r2SCAN+U+rVV10 run on CsMnI2Cl in P4/mmm, no. 123 finished: electron mass (in the ab plane) = 0.27 m_e, electron mass (along c) = 0.39 m_e